YRh2Zn2 (P4/mbm), (100) surface, 14.4 Å film
functional: HSE12
computed band gap: 0.0 eV